At the r2SCAN with independent particles and r2SCANh's gap, at long wavelengths level, Ti16Sn8O47Se [Cm] (gap: own, wavelength: 589, thickness: 500) shows a long-wave refractive index by independent particles of 2.36 and a long-wave birefringence by independent particles of 0.162.
According to r2SCAN with independent particles and HSE06's gap, at long wavelengths, SrNb2O6 [P21/c] (gap: HSE06, wavelength: 589, thickness: 500) has a long-wave refractive index by independent particles of 2.13 and a long-wave birefringence by independent particles of 0.103.
At the r2SCAN+U with independent particles and HSE06's gap, at long wavelengths level, MgMo2O4 [Fd-3m] (gap: HSE06, wavelength: 589, thickness: 500) shows a long-wave refractive index by independent particles of 2.20 and a long-wave birefringence by independent particles of 0.011.
According to r2SCAN with independent particles and HSE06's gap, at long wavelengths, InGa2Te3 [C2/m] (gap: HSE06, wavelength: 589, thickness: 500) has a long-wave refractive index by independent particles of 2.99 and a long-wave birefringence by independent particles of 0.031.
According to r2SCAN with independent particles and HSE06's gap, at long wavelengths, Mn3Ge5Br16 [Cm] (gap: HSE06, wavelength: 589, thickness: 500) has a long-wave refractive index by independent particles of 2.11 and a long-wave birefringence by independent particles of 0.050.
According to r2SCAN with independent particles and HSE06's gap, at long wavelengths, Ni2GeO4 [Fd-3m] (gap: HSE06, wavelength: 589, thickness: 500) has a long-wave refractive index by independent particles of 2.04 and a long-wave birefringence by independent particles of 0.013.
At the r2SCAN with independent particles and HSE06's gap, at long wavelengths level, LiInSi2O6 [C2/c] (gap: HSE06, wavelength: 589, thickness: 500) shows a long-wave refractive index by independent particles of 1.66 and a long-wave birefringence by independent particles of 0.021.
At the r2SCAN with independent particles and HSE06's gap, at long wavelengths level, ZnIn2SnO6 [Ibca] (gap: HSE06, wavelength: 589, thickness: 500) shows a long-wave refractive index by independent particles of 1.96 and a long-wave birefringence by independent particles of 0.005.